{"formula": "β-Si3N4", "sg": "P6_3/m", "case": "P dopant on a Si site adjacent to a vacancy on the N sublattice, charge -1, spin 1/2, on the N site with 3 Si at a mean 1.74 Å, about C1 symmetry, nucleus: Si with 4 N at 1.72 to 1.74 Å, 5.4 Å from the atom with the most spin", "xc": "DD-PBE0 on HSE06 geometries", "remark": "this charge is never the stable one", "spin density integrated over the atom's Voronoi cell [electrons]": 0.009}
{"formula": "diamond cubic Si", "sg": "Fd-3m", "case": "substitutional Zn adjacent to interstitial O, charge -1, spin 1/2, about Cs symmetry, nucleus: Si with 4 Si at 2.36 to 2.37 Å, 3.87 Å from the atom with the most spin, mean of 2 alike", "xc": "PBEsol on HSE06 geometries", "spin density integrated over the atom's Voronoi cell [electrons]": 0.027}
{"formula": "4H-SiC", "case": "Zn dopant on a Si site, 4H polytype, charge +1, spin 3/2, on the hexagonal site of Si, about C3v symmetry, nucleus: Si with 4 C at 1.87 to 1.89 Å, 1.87 Å from the atom with the most spin, mean of 3 alike", "xc": "r²SCAN on HSE06 geometries", "spin density integrated over the atom's Voronoi cell [electrons]": 0.006}
{"formula": "monoclinic HfO2", "sg": "P21/c", "case": "interstitial Ti, charge -1, spin 1/2, about C1 symmetry, nucleus: Hf with 7 O at 2.10 to 2.28 Å and 1 Ti at 2.58 Å, 2.58 Å from the atom with the most spin", "xc": "r²SCAN on HSE06 geometries", "spin density integrated over the atom's Voronoi cell [electrons]": 0.217}
{"formula": "low quartz (SiO2)", "case": "vacancy on the Si sublattice adjacent to interstitial H, charge +1, spin 1, about C1 symmetry, nucleus: Si with 4 O at 1.61 to 1.70 Å, 3.7 Å from the atom with the most spin", "xc": "DD-PBE0 on HSE06 geometries", "spin density integrated over the atom's Voronoi cell [electrons]": 0.000}
{"formula": "zinc-blende SiGe", "sg": "F-43m", "case": "vacancy on the Si sublattice adjacent to interstitial H, an ordered alloy, charge -1, spin 1, about C3v symmetry, nucleus: Ge with 4 Si at 2.40 Å, 4.06 Å from the atom with the most spin, mean of 3 alike", "xc": "DD-PBE0 on HSE06 geometries", "spin density integrated over the atom's Voronoi cell [electrons]": 0.025}
{"formula": "zinc-blende GaAs", "case": "vacancy on the As sublattice adjacent to interstitial H, charge -1, spin 1/2, about C1 symmetry, nucleus: Ga with 3 As at 2.49 to 2.67 Å, 1 Ga at 2.73 Å and 1 H at 2.77 Å, 3.62 Å from the atom with the most spin", "xc": "PBEsol on HSE06 geometries", "remark": "this charge is never the stable one", "spin density integrated over the atom's Voronoi cell [electrons]": 0.046}
{"formula": "cubic diamond (C)", "case": "substitutional N adjacent to interstitial H, charge +1, spin 1/2, about C3v symmetry, nucleus: C with 4 C at 1.53 to 1.56 Å, 2.53 Å from the atom with the most spin, mean of 6 alike", "xc": "r²SCAN on HSE06 geometries", "spin density integrated over the atom's Voronoi cell [electrons]": 0.006}
{"formula": "sinoite (Si2N2O)", "case": "C dopant on a N site adjacent to a vacancy on the O sublattice, charge +2, spin 1/2, about C1 symmetry, nucleus: Si with 1 O at 1.61 Å, 2 N at 1.70 to 1.75 Å and 1 C at 1.80 Å, 1.8 Å from the atom with the most spin", "xc": "DD-PBE0 on HSE06 geometries", "spin density integrated over the atom's Voronoi cell [electrons]": 0.015}